Calculations on an O atom (bonded to 1 In, 2 Ga and 1 Zn at 1.88 to 2.19 Å) in amorphous multicomponent oxide with In, Ga and Zn cations in a mole ratio of 1:4:1 (defect-free, quenched sample 7) with r2SCAN with semicore states (remark: such values missed their lab check; a learned potential made the glass) yield a quadrupole coupling C_Q of ¹⁷O of -3.00 MHz.

Calculations on an O atom (bonded to 2 In and 1 Ga at 1.84 to 2.20 Å) in amorphous In-Ga mixed oxide with a molar In-to-Ga ratio of 2:1 (defect-free, quenched sample 6) with LAK on r2SCAN geometries (remark: such values missed their lab check; a learned potential made the glass) yield a quadrupole coupling C_Q of ¹⁷O of 3.29 MHz.

Calculations on an O atom (bonded to 3 Ga; 3.02 Å from the defect) at an O vacancy with one H 2.4 Å away (charge -1; as H on metal; the missing O was bonded to 3 Ga; the metals nearest to the vacant site are Ga at 1.5 Å, Ga at 1.7 Å, Ga at 2.1 Å, Ga at 3.1 Å and Zn at 3.4 Å) in amorphous Ga-Zn mixed oxide with a molar Ga-to-Zn ratio of 5:1 with LAK on r2SCAN geometries (remark: such values missed their lab check; a learned potential made the glass; metals trap two of the electrons) yield a quadrupole coupling C_Q of ¹⁷O of 4.51 MHz.

Calculations on an O atom (bonded to 1 In and 2 Ga; 3.06 Å from the defect) at an O vacancy (charge 0; the missing O was bonded to 2 In, 1 Ga and 1 Zn; nearest metals Zn at 1.6 Å, Ga at 1.7 Å, In at 2.4 Å, In at 2.6 Å and In at 3.5 Å) in amorphous multicomponent oxide with In, Ga and Zn cations in a mole ratio of 2:3:1 with HSE06 on r2SCAN geometries (remark: such values missed their lab check; a learned potential made the glass) yield a quadrupole coupling C_Q of ¹⁷O of 4.86 MHz.

Calculations on an O atom (neighbours Ga at 1.93 Å (which has 3 O), Zn at 1.98 Å (4 O), Zn at 2.02 Å (4 O), Zn at 2.05 Å (4 O); 3.9 Å from the defect) at an O vacancy holding one H (charge -1; as H on metal; the missing O was bonded to 1 Ga and 3 Zn; nearest metals Ga at 1.8 Å, Zn at 2.0 Å, Zn at 2.0 Å, Zn at 2.6 Å and In at 3.3 Å) in amorphous multicomponent oxide with In, Ga and Zn cations in a mole ratio of 1:3:6 with HSE06 on r2SCAN geometries (remark: such values missed their lab check; a learned potential made the glass; it may ionize in a larger cell; metals trap two of the electrons, and in HSE06 such forms are almost never as stable as charge +1) yield a quadrupole coupling C_Q of ¹⁷O of 1.69 MHz and a field-gradient asymmetry η of 0.61.

Calculations on an O atom (bonded to 2 Ga and 1 Zn; 2.54 Å from the defect) at interstitial H (charge -1; as H on metal; nearest metals Ga at 1.7 Å, Ga at 1.9 Å, Ga at 2.8 Å, Ga at 2.9 Å and In at 3.3 Å) in amorphous multicomponent oxide with In, Ga and Zn cations in a mole ratio of 3:2:1 with LAK on r2SCAN geometries (remark: such values missed their lab check; a learned potential made the glass; usually not the lowest form at this charge) yield a quadrupole coupling C_Q of ¹⁷O of 5.85 MHz.

With r2SCAN meta-GGA, we obtain for an O atom (bonded to 1 In and 2 Ga; 3.88 Å from the defect) at an O vacancy (charge +2; the missing O was bonded to 1 In and 2 Ga; nearest metals Ga at 1.8 Å, In at 2.1 Å, Ga at 2.6 Å, Ga at 3.2 Å and In at 3.3 Å) in amorphous In-Ga mixed oxide with a molar In-to-Ga ratio of 1:2 (remark: such values missed their lab check; a learned potential made the glass; includes a lasting rearrangement of the glass) a quadrupole coupling C_Q of ¹⁷O of 6.44 MHz and a field-gradient asymmetry η of 0.14.

With LAK on r2SCAN geometries, we obtain for an O atom (bonded to 2 Ga and 1 Zn; to 2 Ga without the defect; 3.82 Å from the defect) at an O vacancy holding one H (charge -1; as H on metal; the missing O was bonded to 2 Ga and 1 Zn; nearest metals Ga at 1.8 Å, Ga at 1.8 Å, Zn at 2.4 Å, Zn at 3.0 Å and Zn at 3.3 Å) in amorphous Ga-Zn mixed oxide with a molar Ga-to-Zn ratio of 1:1 (remark: such values missed their lab check; a learned potential made the glass; metals trap two of the electrons) a quadrupole coupling C_Q of ¹⁷O of 4.92 MHz.

Calculations on an O atom (bonded to 2 In and 2 Zn; 3.45 Å from the defect) at interstitial H (charge +1; as a hydroxyl; nearest metals Zn at 2.2 Å, In at 2.5 Å, In at 2.7 Å, Zn at 2.8 Å and Zn at 2.9 Å) in amorphous In-Zn oxide (In:Zn = 1:2) with r2SCAN meta-GGA (remark: such values missed their lab check; a learned potential made the glass) yield a quadrupole coupling C_Q of ¹⁷O of -2.49 MHz and a field-gradient asymmetry η of 0.26.

With LAK on r2SCAN geometries, we obtain for an O atom (bonded to 2 In, 1 Ga and 1 Zn at 1.90 to 2.39 Å) in amorphous In-Ga-Zn oxide (In:Ga:Zn = 2:1:2) (defect-free, quenched sample 5) (remark: such values missed their lab check; a learned potential made the glass) a quadrupole coupling C_Q of ¹⁷O of -2.83 MHz.

Calculations on an O atom (bonded to 3 In and 1 Zn; 3.59 Å from the defect) at an O vacancy (charge +2; the missing O was bonded to 4 In; nearest metals In at 2.4 Å, In at 2.4 Å, In at 2.7 Å, In at 2.9 Å and Zn at 3.6 Å) in amorphous In-Zn mixed oxide with a molar In-to-Zn ratio of 2:1 with r2SCAN meta-GGA (remark: such values missed their lab check; a learned potential made the glass) yield a quadrupole coupling C_Q of ¹⁷O of 1.69 MHz and a field-gradient asymmetry η of 0.89.

With r2SCAN meta-GGA, we obtain for an O atom (bonded to 2 Ga and 1 Zn; 3.63 Å from the defect) at interstitial H (charge -1; as a hydroxyl; nearest metals Ga at 2.4 Å, Ga at 2.5 Å, In at 3.1 Å, Ga at 3.3 Å and Ga at 3.3 Å) in amorphous multicomponent oxide with In, Ga and Zn cations in a mole ratio of 1:2:1 (remark: such values missed their lab check; a learned potential made the glass; metals trap two of the electrons, and in HSE06 such forms are almost never as stable as charge +1; includes a lasting rearrangement of the glass) a quadrupole coupling C_Q of ¹⁷O of 6.04 MHz and a field-gradient asymmetry η of 0.29.

Calculations on an O atom (bonded to 4 In at 2.08 to 2.24 Å) in amorphous In-Zn oxide (In:Zn = 5:1) (defect-free, quenched sample 3) with LAK on r2SCAN geometries (remark: such values missed their lab check; a learned potential made the glass) yield a quadrupole coupling C_Q of ¹⁷O of 1.00 MHz.

Calculations on an O atom (bonded to 3 Ga; 3.45 Å from the defect) at an O vacancy holding one H (charge -1; as H on metal; the missing O was bonded to 3 Ga; nearest metals Ga at 1.7 Å, Ga at 1.8 Å, Ga at 2.2 Å, In at 3.2 Å and Ga at 3.4 Å) in amorphous In-Ga mixed oxide with a molar In-to-Ga ratio of 1:5 with LAK on r2SCAN geometries (remark: such values missed their lab check; a learned potential made the glass; metals trap two of the electrons, and in HSE06 such forms are almost never as stable as charge +1) yield a quadrupole coupling C_Q of ¹⁷O of 5.63 MHz.

With HSE06 on r2SCAN geometries, we obtain for an O atom (bonded to 1 Ga and 3 Zn; 2.69 Å from the defect) at interstitial H (charge -1; as H on metal; nearest metals Zn at 1.6 Å, Zn at 2.0 Å, Zn at 2.4 Å, Ga at 2.5 Å and Ga at 2.9 Å) in amorphous Ga-Zn mixed oxide with a molar Ga-to-Zn ratio of 1:2 (remark: such values missed their lab check; a learned potential made the glass; usually not the lowest form at this charge; includes a lasting rearrangement of the glass) a quadrupole coupling C_Q of ¹⁷O of -2.52 MHz.

Calculations on an O atom (bonded to 3 In; 2.97 Å from the defect) at an O vacancy (charge +2; the missing O was bonded to 3 In and 1 Ga; nearest metals In at 2.2 Å, In at 2.3 Å, In at 2.5 Å, Ga at 2.6 Å and Ga at 3.1 Å) in amorphous multicomponent oxide with In, Ga and Zn cations in a mole ratio of 2:1:3 with r2SCAN meta-GGA (remark: such values missed their lab check; a learned potential made the glass) yield a quadrupole coupling C_Q of ¹⁷O of 5.21 MHz and a field-gradient asymmetry η of 0.46.